Y2IrAl3 (space group P63/mmc)
functional: DFT-HSE06
density of states within about 0.4 eV of the Fermi level: 0.289 states/eV per atom